RPBE predicts that tetragonal Ba2Pb2Zr3NbO12 (space group I4mm) (remark: doubtful: it includes the strain energy of another functional's geometry) has a mixing enthalpy with respect to P4/mmm BaPbNb2O6 and P4/mmm BaPbZr2O6 of 15.85 meV atom⁻¹.